Relaxed structures from a DFT study of interstitial H near the interface of SiO2 on the polar faces of 4H-SiC (model 3)

They can include metastable forms and reference structures, such as a clean host or a free molecule. Learned potentials proposed many of the starting structures, and made any amorphous part.

A periodic cell (C182H17O124Si238, net moment 1 μB), relaxed in HSE06:
561
Lattice="10.6704 11.089 0 -11.524 11.089 0 -0.2774 0.1456 26.3739" pbc="T T T"
C 4.116 4.496 0.609
C 3.27 7.487 0.593
C 3.686 15.583 0.614
C 2.843 18.573 0.593
C -0.972 3.014 0.737
C -5.593 9.644 0.688
C 5.504 9.648 0.686
C -3.496 11.878 0.681
C 7.602 11.879 0.679
C -6.499 12.615 0.708
C 4.597 12.616 0.71
C -1.399 14.103 0.74
C -4.393 14.855 0.683
C 6.701 14.854 0.686
C 0.034 0.055 0.755
C 1.953 2.183 0.754
C 1.15 5.222 0.751
C -1.806 5.969 0.798
C -4.791 6.709 0.77
C 6.308 6.711 0.767
C 0.33 8.174 0.798
C -2.589 8.98 0.82
C 8.508 8.98 0.822
C -8.689 10.412 0.838
C 2.407 10.414 0.838
C -0.393 11.144 0.756
C 1.525 13.273 0.757
C 0.722 16.31 0.755
C -2.232 17.058 0.801
C -0.097 19.262 0.8
Si -7.814 13.841 1.242
Si 3.281 13.84 1.246
Si 0.722 3.498 1.344
Si -2.254 4.244 1.327
Si 2.861 5.742 1.269
Si -6.091 7.94 1.309
Si 5.007 7.943 1.305
Si -6.914 10.885 1.288
Si 4.182 10.886 1.289
Si -1.757 12.354 1.284
Si 9.341 12.355 1.283
Si -4.791 13.117 1.316
Si 6.305 13.117 1.317
Si 0.295 14.587 1.347
Si -2.68 15.333 1.329
Si -5.681 16.072 1.308
Si 5.414 16.071 1.311
Si 2.433 16.829 1.273
Si -0.11 6.457 1.373
Si -3.074 7.205 1.354
Si 2.025 8.661 1.379
Si -0.872 9.447 1.413
Si -3.926 10.182 1.375
Si 7.172 10.184 1.373
Si -0.537 17.546 1.376
Si -3.5 18.295 1.355
Si 1.599 19.748 1.379
Si -1.299 20.536 1.414
Si -9.902 11.634 1.628
Si 1.194 11.635 1.629
C 0.743 3.498 3.233
C -2.247 4.237 3.219
C 2.881 5.731 3.179
C -3.086 7.216 3.236
C -6.093 7.941 3.203
C 5.006 7.942 3.2
C -3.935 10.162 3.245
C 7.163 10.163 3.243
C -6.932 10.888 3.202
C 4.165 10.889 3.201
C -1.798 12.365 3.206
C 9.299 12.365 3.204
C -4.8 13.111 3.204
C 6.297 13.111 3.204
C -7.805 13.85 3.167
C 3.291 13.85 3.171
C 0.316 14.588 3.237
C -2.673 15.326 3.221
C -5.669 16.069 3.196
C 5.427 16.069 3.199
C 2.454 16.82 3.183
C -3.512 18.306 3.237
C -0.102 6.46 3.255
C 2.037 8.667 3.263
C -0.924 9.427 3.287
C -0.528 17.549 3.258
C 1.61 19.755 3.264
C -1.35 20.516 3.289
C -9.913 11.633 3.417
C 1.184 11.633 3.417
Si 2.455 4.001 3.827
Si -3.526 5.475 3.839
Si 4.581 6.216 3.83
Si -5.227 11.387 3.849
Si 5.871 11.387 3.849
Si -3.088 13.598 3.84
Si 8.009 13.599 3.839
Si -6.091 14.345 3.82
Si 5.006 14.345 3.822
Si 2.028 15.091 3.832
Si -3.952 16.564 3.84
Si 4.152 17.305 3.835
Si 0.308 1.794 3.909
Si -0.536 4.736 3.86
Si 1.607 6.945 3.87
Si -1.376 7.698 3.88
Si -4.379 8.432 3.851
Si 6.719 8.433 3.85
Si -7.358 9.169 3.864
Si 3.74 9.17 3.861
Si 0.763 9.887 3.946
Si -2.221 10.653 3.876
Si 8.876 10.653 3.875
Si -8.182 12.138 3.888
Si 2.914 12.137 3.889
Si -0.12 12.883 3.91
Si -0.963 15.826 3.864
Si 1.18 18.034 3.874
Si -1.802 18.786 3.882
Si 0.338 20.975 3.948
C 2.46 3.999 5.728
C -3.522 5.476 5.734
C 4.586 6.217 5.724
C -4.379 8.428 5.743
C 6.719 8.428 5.742
C -5.225 11.383 5.741
C 5.872 11.383 5.741
C -3.089 13.601 5.736
C 8.008 13.601 5.735
C -6.084 14.345 5.719
C 5.013 14.345 5.72
C 2.033 15.09 5.734
C -3.949 16.564 5.734
C 4.157 17.306 5.729
C 0.318 1.788 5.787
C -0.528 4.738 5.75
C 1.609 6.951 5.761
C -1.381 7.697 5.767
C -7.36 9.174 5.757
C 3.74 9.174 5.753
C 0.757 9.903 5.816
C -2.23 10.647 5.766
C 8.867 10.648 5.765
C -8.196 12.134 5.772
C 2.9 12.134 5.773
C -0.109 12.877 5.788
C -0.954 15.829 5.756
C 1.183 18.041 5.764
C -1.806 18.785 5.771
C 0.332 20.99 5.819
Si -4.802 13.111 6.348
Si 6.295 13.111 6.348
Si -5.66 16.073 6.347
Si 5.437 16.073 6.348
Si 0.756 3.515 6.384
Si -2.235 4.243 6.355
Si 2.888 5.719 6.365
Si -0.101 6.464 6.378
Si -3.092 7.201 6.366
Si -6.086 7.936 6.37
Si 5.012 7.936 6.37
Si 2.041 8.673 6.4
Si -0.955 9.414 6.413
Si -3.942 10.148 6.37
Si 7.154 10.148 6.369
Si -6.927 10.894 6.382
Si 4.171 10.894 6.382
Si -9.915 11.643 6.404
Si 1.182 11.642 6.404
Si -1.813 12.373 6.383
Si 9.285 12.374 6.383
Si -7.784 13.863 6.367
Si 3.313 13.863 6.368
Si 0.329 14.604 6.385
Si -2.662 15.332 6.356
Si 2.459 16.81 6.375
Si -0.524 17.554 6.388
Si -3.518 18.289 6.366
Si 1.613 19.758 6.41
Si -1.382 20.504 6.412
C -2.227 4.246 8.235
C 2.894 5.713 8.247
C -3.087 7.203 8.249
C -4.804 13.107 8.23
C 6.293 13.107 8.229
C -7.79 13.859 8.248
C 3.306 13.862 8.248
C -2.652 15.337 8.236
C -5.66 16.073 8.232
C 5.435 16.074 8.233
C -3.51 18.291 8.248
C 0.762 3.515 8.272
C -0.107 6.469 8.259
C -6.089 7.933 8.258
C 5.008 7.932 8.258
C 2.041 8.694 8.279
C -0.95 9.417 8.303
C -3.941 10.139 8.256
C 7.156 10.139 8.255
C -6.935 10.89 8.263
C 4.165 10.893 8.263
C -9.919 11.643 8.296
C 1.177 11.646 8.297
C -1.808 12.368 8.257
C 9.289 12.369 8.256
C 0.335 14.604 8.272
C 2.455 16.813 8.264
C -0.517 17.565 8.277
C 1.608 19.764 8.297
C -1.379 20.509 8.301
Si -3.942 3.752 8.83
Si -4.367 14.841 8.83
Si 2.04 2.284 8.916
Si -0.949 3.003 8.87
Si 4.155 4.485 8.882
Si 1.183 5.252 8.907
Si -1.803 5.978 8.874
Si -4.79 6.712 8.863
Si 6.307 6.712 8.862
Si 3.294 7.435 8.916
Si 0.342 8.184 8.942
Si -2.652 8.915 8.917
Si -5.652 9.656 8.881
Si 5.444 9.655 8.88
Si -8.64 10.402 8.914
Si 2.459 10.407 8.912
Si -0.535 11.144 8.928
Si 10.562 11.147 8.928
Si -3.515 11.87 8.858
Si 7.582 11.87 8.857
Si -6.521 12.624 8.867
Si 4.577 12.626 8.868
Si 1.613 13.373 8.916
Si -1.377 14.091 8.871
Si 3.725 15.578 8.884
Si 0.753 16.329 8.91
Si -2.224 17.068 8.876
Si 2.879 18.527 8.92
Si -0.098 19.285 8.943
Si -3.081 20.003 8.917
H 1.616 6.962 9.752
C -0.95 2.991 10.748
C -3.936 3.755 10.692
C -4.781 6.715 10.739
C -3.522 11.858 10.728
C 7.576 11.858 10.728
C -6.531 12.623 10.75
C 4.566 12.624 10.75
C -1.375 14.082 10.748
C -4.362 14.843 10.691
C -5.205 17.804 10.739
C -0.115 0.066 10.837
C 4.145 4.488 10.776
C 1.174 5.237 10.821
C -1.781 5.984 10.76
C 3.302 7.434 10.842
C -2.644 8.905 10.83
C -5.656 9.649 10.765
C 5.443 9.651 10.764
C -8.643 10.406 10.807
C 2.455 10.409 10.808
C -0.542 11.157 10.838
C -9.479 13.377 10.824
C 1.618 13.38 10.823
C 3.717 15.579 10.776
C 0.749 16.332 10.808
C -2.205 17.073 10.759
C 2.871 18.522 10.828
C -3.068 19.993 10.829
C 0.331 8.216 10.877
C -0.091 19.3 10.862
Si -2.218 4.247 11.301
Si -5.224 4.986 11.295
Si -4.803 13.11 11.272
Si 6.294 13.111 11.272
Si -2.643 15.337 11.3
Si -5.65 16.074 11.296
Si 0.735 3.507 11.41
Si -3.076 7.159 11.429
Si -6.075 7.919 11.383
Si 5.033 7.922 11.387
Si -3.945 10.139 11.38
Si 7.155 10.139 11.379
Si -6.927 10.892 11.385
Si 4.172 10.893 11.386
Si -9.919 11.648 11.433
Si 1.178 11.652 11.434
Si -1.859 12.384 11.421
Si 9.238 12.382 11.421
Si 0.311 14.607 11.405
Si -3.5 18.247 11.429
Si 2.876 5.696 11.486
Si -0.095 6.479 11.472
Si -9.048 8.698 11.488
Si 2.05 8.707 11.503
Si -0.956 9.446 11.516
Si -7.763 13.867 11.464
Si 3.334 13.87 11.463
Si 2.444 16.793 11.47
Si -0.513 17.569 11.458
Si -1.375 20.528 11.51
C -2.189 4.26 13.122
C -5.242 4.992 13.108
C -4.809 13.09 13.08
C 6.289 13.089 13.08
C -2.615 15.349 13.12
C -5.669 16.081 13.109
C 0.707 3.523 13.289
C -6.069 7.884 13.255
C 5.03 7.885 13.259
C -3.957 10.114 13.253
C 7.141 10.113 13.252
C -6.906 10.888 13.268
C 4.192 10.888 13.269
C -9.918 11.684 13.315
C 1.179 11.686 13.316
C -1.915 12.397 13.346
C 9.182 12.396 13.345
C 0.281 14.615 13.284
C 2.865 5.68 13.439
C -0.064 6.494 13.386
C -3.071 7.11 13.353
C -9.015 8.728 13.423
C 2.083 8.731 13.432
C -7.728 13.876 13.443
C 3.369 13.877 13.442
C 2.437 16.771 13.429
C -0.488 17.583 13.376
C -3.496 18.198 13.353
C -0.945 9.468 13.476
C -1.369 20.555 13.469
Si 0.237 1.8 13.834
Si -2.817 2.661 13.844
Si -4.357 8.355 13.831
Si 6.744 8.356 13.832
Si -5.199 11.427 13.763
Si 5.9 11.427 13.762
Si -0.189 12.893 13.832
Si -3.243 13.751 13.844
Si -0.586 4.766 13.886
Si -3.562 5.269 13.864
Si 4.636 6.143 13.857
Si -8.164 12.117 13.911
Si 2.934 12.119 13.911
Si -5.874 14.395 13.874
Si 5.223 14.395 13.873
Si -1.011 15.857 13.88
Si -3.987 16.358 13.864
Si 4.206 17.231 13.853
Si 2.388 3.916 14.036
Si 1.649 7.004 14.036
Si -1.387 7.691 14.01
Si -7.24 9.166 13.954
Si 3.86 9.167 13.959
Si -2.322 10.669 13.99
Si 8.778 10.667 13.987
Si 1.961 15.009 14.03
Si 1.224 18.093 14.03
Si -1.809 18.778 14.004
Si -10.29 10 14.06
Si 0.805 10.004 14.065
C -3.936 3.735 15.085
C -4.361 14.825 15.085
O 0.087 1.872 15.445
O 6.029 11.65 15.376
O -5.071 11.652 15.377
O -0.338 12.967 15.443
O -0.891 4.838 15.516
O -6.241 5.936 15.463
O 4.862 5.939 15.466
H -1.41 7.661 15.491
O -4.387 8.252 15.454
O 6.715 8.253 15.456
O -8.105 11.936 15.533
O 2.994 11.936 15.533
O -1.318 15.931 15.51
H -1.829 18.75 15.486
O -6.862 9.143 15.583
O 4.239 9.143 15.587
O -2.64 10.683 15.623
O 8.46 10.682 15.621
O 2.046 3.638 15.665
O 1.767 7.206 15.672
O -10.085 10.253 15.704
O 1.009 10.258 15.708
O 1.621 14.732 15.661
O 1.344 18.296 15.666
H -3.933 3.727 16.17
H -4.357 14.819 16.17
Si -3.987 11.103 16.441
Si 7.114 11.103 16.439
Si 1.009 2.653 16.509
Si -5.541 8.742 16.476
Si 5.561 8.742 16.479
Si 0.584 13.748 16.506
Si -9.13 11.264 16.585
Si 1.967 11.269 16.587
Si -0.58 4.89 17.1
Si 4.717 6.047 17.061
Si -1.01 15.984 17.094
Si 4.285 17.134 17.058
Si 1.866 6.764 17.226
Si 1.437 17.856 17.221
O -4.795 9.948 17.261
O 6.308 9.948 17.262
O -9.825 12.543 17.324
O 1.275 12.55 17.324
O 0.002 3.434 17.502
O 0.599 5.871 17.498
O 3.184 5.888 17.478
O -5.876 7.528 17.488
O 5.227 7.53 17.491
O -3.613 12.281 17.459
O 7.485 12.285 17.455
O -0.424 14.53 17.498
O 0.164 16.97 17.49
O 2.751 16.974 17.476
O -8.383 10.542 17.808
O 2.713 10.546 17.809
O -6.017 15.945 17.787
O 5.077 15.945 17.786
O -1.761 5.5 18.029
O -2.193 16.592 18.023
O 1.83 7.853 18.419
O 1.402 18.944 18.416
Si 7.181 12.749 18.949
Si -3.916 12.749 18.952
O -4.483 14.259 18.992
O 6.616 14.261 18.992
Si -5.791 15.186 19.192
Si 5.308 15.188 19.192
Si -1.467 6.28 19.447
O -0.577 7.652 19.43
Si -8.515 10.539 19.421
Si 2.586 10.538 19.422
Si -1.894 17.368 19.443
O -1.006 18.741 19.429
O -7.048 14.263 19.623
O 4.052 14.265 19.627
Si 0.92 8.223 19.72
O -4.989 11.769 19.68
O 6.107 11.771 19.677
Si 0.492 19.311 19.718
O -9.934 9.832 19.834
O 1.167 9.832 19.836
O -2.524 12.685 19.776
O 8.574 12.676 19.77
O -7.262 9.626 19.915
O 3.839 9.623 19.912
O -2.918 6.704 19.994
O -3.343 17.785 20.001
O -8.459 12.034 20.057
O 2.645 12.033 20.06
O -5.093 5.219 20.321
O -5.524 16.304 20.323
O -0.693 5.188 20.375
O -1.113 16.272 20.361
O -5.222 7.869 20.505
O 5.877 7.864 20.514
Si -4.317 6.56 20.773
Si -7.673 13.273 20.754
Si 3.428 13.273 20.757
Si -4.744 17.641 20.779
Si -6.317 8.939 21.032
Si 4.781 8.938 21.033
O 1.369 7.631 21.171
O 0.944 18.718 21.168
Si -5.241 11.692 21.289
Si 5.858 11.691 21.287
Si -2.467 12.772 21.382
Si 8.637 12.755 21.376
O -5.507 10.162 21.739
O 5.592 10.161 21.736
O -6.495 12.63 21.661
O 4.607 12.631 21.663
O -8.59 14.15 21.746
O -1.644 3.155 21.809
Si -0.736 4.481 21.824
O 2.508 14.146 21.75
O -2.091 14.267 21.812
Si -1.162 15.579 21.816
O -7.279 8.138 22.042
O 3.816 8.143 22.044
O -1.405 11.74 22.012
O 9.692 11.713 22.003
O -3.92 12.332 21.971
O 7.182 12.325 21.967
O 2.801 5.71 22.098
O 2.373 16.794 22.095
O -3.976 6.385 22.349
Si 2.477 7.286 22.3
Si 2.051 18.37 22.297
O 0.708 4.15 22.435
O 0.278 15.233 22.427
O -4.405 17.457 22.355
Si 2.307 4.261 22.62
Si 1.877 15.347 22.62
O -1.468 5.508 22.808
O -1.877 16.631 22.79
O -2.344 9.639 23.279
O 8.771 9.612 23.279
Si -2.852 5.993 23.429
Si -3.271 17.068 23.427
Si 9.504 11.045 23.454
Si -1.598 11.066 23.459
O 2.028 7.606 23.861
O 1.606 18.686 23.86
O -11.222 11.043 24.125
O -0.129 11.047 24.127
O 2.714 4.19 24.202
O 2.276 15.278 24.203
O -2.421 7.277 24.288
O -2.877 18.347 24.311
Si -3.026 8.737 24.434
Si -3.456 19.819 24.438
O -3.379 4.942 24.507
O -4.631 8.619 24.543
O 6.462 8.641 24.535
O -2.505 11.922 24.474
O 8.589 11.895 24.467
O -3.758 15.981 24.488
O -6.246 15.225 24.62
O 4.833 15.185 24.63
O -7.123 9.097 24.698
O 3.969 9.11 24.698
O -5.137 11.095 24.683
O 5.945 11.12 24.687
O -4.403 13.51 24.68
O 6.744 13.531 24.674
O 4.074 6.405 24.77
O 3.652 17.481 24.771
Si 3.914 4.823 25.114
Si -7.921 7.722 25.057
Si 3.172 7.734 25.057
Si 3.481 15.9 25.118
Si -5.705 9.667 25.209
Si 5.387 9.684 25.206
Si -3.938 12.078 25.204
Si 7.163 12.085 25.201
Si -4.77 14.963 25.204
Si 6.32 14.966 25.208
Si -10.703 11.487 25.577
Si 0.393 11.49 25.578
O 1.364 1.968 25.728
O 0.936 13.059 25.731
O -2.544 9.413 25.811
O 8.556 9.406 25.812
O -9.356 10.556 25.805
O 1.74 10.557 25.805
H -1.216 3.181 26.014
H 0.818 5.36 26.028
H -5.05 6.856 26.05
H 6.05 6.86 26.047
H -6.768 12.743 25.984
H 4.326 12.745 25.986
H -1.642 14.272 26.016
H 0.39 16.448 26.031
H -2.053 6.134 26.083
H 0.051 8.331 26.076
H -2.479 17.222 26.086
H -0.377 19.418 26.077
